Simulation summary

crystal, symmetry, case, method, remark, result
tetragonal La2Nb2O9Sr, "I4/mmm, no. 139", -, rMS-RPBEl, -, directional harmonic mean hole mass ⟨1/mh*⟩⁻¹ 2.401 m₀
cubic O6Pb3W, "Fm-3m, no. 225", external pressure of 3 GPa, mBJ, -, directional harmonic mean hole mass ⟨1/mh*⟩⁻¹ 0.321 m₀
1T-PtS2, -, "+3% (10-10) biaxial strain, out-of-plane dimension fixed", r2SCAN+D3(BJ), -, directional harmonic mean hole mass ⟨1/mh*⟩⁻¹ 0.563 m₀; strain energy Es 14.17 meV atom⁻¹; mean in-plane normal stress in the tension-positive convention 3.817 GPa
orthorhombic C3Sr2, "Pnnm, no. 58", -, r2SCAN, -, directional harmonic mean hole mass ⟨1/mh*⟩⁻¹ 1.448 m₀
Rb2LiAsF6, Fm-3m, -1.2% uniaxial strain along [001], r2SCAN, doubtful, directional harmonic mean hole mass ⟨1/mh*⟩⁻¹ 2.485 m₀
monoclinic LuO4Sb, "P2/c, no. 13", -, PBEsol, doubtful, directional harmonic mean hole mass ⟨1/mh*⟩⁻¹ 2.667 m₀
tetragonal MgNa2S4Sn, "I-4, no. 82", -, LDA, -, directional harmonic mean hole mass ⟨1/mh*⟩⁻¹ 0.668 m₀
trigonal AsB4P3, "P3m1, no. 156", -, GFN1-xTB (tight binding), -, directional harmonic mean hole mass ⟨1/mh*⟩⁻¹ 0.283 m₀; arithmetic mean of the Voigt and Reuss shear moduli 136.2 GPa; VRH Young's modulus 318.6 GPa; elastic stiffness coefficient c11 358.9 GPa; elastic stiffness coefficient c12 74.51 GPa
trigonal ordered Cd0.625Hg0.375S, "P3m1, no. 156", -, MS1, -, directional harmonic mean hole mass ⟨1/mh*⟩⁻¹ 0.282 m₀
C6Br6, P21/c, on the lattice of C6I6, BEEF-vdW, doubtful, directional harmonic mean hole mass ⟨1/mh*⟩⁻¹ 3.359 m₀
triclinic ordered Sr0.5Ca0.5Ti2O5, "P1, no. 1", "(100) biaxial strain, ε = -1%", r2SCAN, doubtful, directional harmonic mean hole mass ⟨1/mh*⟩⁻¹ 3.374 m₀
monoclinic CCuNO, "Cm, no. 8", "ε = +3.6% along [010], all other strain components zero", TASK, doubtful, directional harmonic mean hole mass ⟨1/mh*⟩⁻¹ 3.692 m₀
pretulite (O4PSc), -, "ε = +2.4% along [100], all other strain components zero", mBJ, doubtful, directional harmonic mean hole mass ⟨1/mh*⟩⁻¹ 3.362 m₀
SnGeO4, Cmmm, "+2.4% biaxial strain in the (100) plane, other dimensions held", vdW-DF-C09, doubtful: the gap is so narrow that the bands may be inverted, directional harmonic mean hole mass ⟨1/mh*⟩⁻¹ 1.453 m₀
trigonal Na2Se2Sr, "P-3m1, no. 164", "(11-20) biaxial strain, ε = -2%", PBEsol, -, directional harmonic mean hole mass ⟨1/mh*⟩⁻¹ 0.684 m₀; strain energy Es 4.950 meV atom⁻¹; mean in-plane normal stress in the tension-positive convention -1.320 GPa
orthorhombic Ge2HfO8Si, "Pmmm, no. 47", -, vdW-DF3-opt2, -, directional harmonic mean hole mass ⟨1/mh*⟩⁻¹ 1.766 m₀